Computed values

* Ce₂MgRb₃Se₆ (C2/m, No. 12): r2SCAN+rVV10 band centre from the Fermi level (filled shells, Se 4p) -2.03 eV
* Zn4InSe5 (R3m): r2SCAN+rVV10 band centre from the Fermi level (filled shells, Se 4p) -3.88 eV